Simulation summary

| Formula | Space group | Case | Functional | Remark | Result |
|---|---|---|---|---|---|
| ordered Ge$_{0.8}$Si$_{0.2}$ | #74 | under biaxial strain of -1.5% in the (001) plane | PBEsol | doubtful | strain-induced change in total energy 4.613 meV atom⁻¹ |
| MgCoTi2O6 | R3 | +2.4% uniaxial strain along [1-100] | rigid-ion Morse (force field) | - | strain-induced change in total energy 4.493 meV atom⁻¹; uniaxial stress (+ tensile, − compressive) 5.576 GPa |
| Lu$_2$Si$_2$O$_7$ | #227 | -0.5% [110] uniaxial strain | r2SCAN | - | strain-induced change in total energy 0.377 meV atom⁻¹; uniaxial stress (+ tensile, − compressive) -1.945 GPa |
| ZrMoSe$_4$ | #187 | under biaxial strain of +2% in the (0001) plane | GFN1-xTB (tight binding) | doubtful: it relaxed to a cell whose proportions differ from the given one's by over 8% | strain-induced change in total energy 7.961 meV atom⁻¹; average in-plane stress (tensile positive) 2.807 GPa |
| OsFe3B4 | Pm | +2% biaxial strain in the (001) plane | PET-OMat-S (machine-learned potential) | - | strain-induced change in total energy 7.168 meV atom⁻¹; average in-plane stress (tensile positive) 6.616 GPa |
| Ga$_5$In$_2$As$_7$ | #1 | (100)-plane biaxial strain: +2.4%, cell clamped out of plane | r2SCAN | - | strain-induced change in total energy 13.12 meV atom⁻¹; average in-plane stress (tensile positive) 3.498 GPa |
| alpha-quartz-type GaAsO$_4$ | #152 | under biaxial strain of +0.8% in the (10-10) plane | PBEsol | - | strain-induced change in total energy 0.240 meV atom⁻¹; average in-plane stress (tensile positive) 0.578 GPa |
| HfTiNb2Si4 | Pm | +1.5% biaxial strain in the (100) plane, other dimensions held | PET-OMAD-S (machine-learned potential) | - | strain-induced change in total energy 8.084 meV atom⁻¹; average in-plane stress (tensile positive) 5.469 GPa |
| Ga$_2$NiPt | #123 | under biaxial strain of +1.2% in the (001) plane | MACE-MPA-0 (machine-learned potential) | doubtful: it relaxed to a cell whose proportions differ from the given one's by over 8% | strain-induced change in total energy 1.521 meV atom⁻¹; average in-plane stress (tensile positive) 1.575 GPa |
| ZnO | - | +2% strain along the [0001] axis, no transverse cell relaxation | revPBE+D3(BJ) | - | strain-induced change in total energy 3.056 meV atom⁻¹; uniaxial stress (+ tensile, − compressive) 4.159 GPa |
| ordered W$_{0.5}$Mo$_{0.5}$S$_2$ | #164 | under biaxial strain of +1% in the (0001) plane | GFN1-xTB (tight binding) | - | strain-induced change in total energy 2.270 meV atom⁻¹; average in-plane stress (tensile positive) 2.059 GPa |
| NiCoFe$_6$ | #38 | under biaxial strain of +1% in the (001) plane | EAM (force field) | - | strain-induced change in total energy 2.271 meV atom⁻¹; average in-plane stress (tensile positive) 3.073 GPa |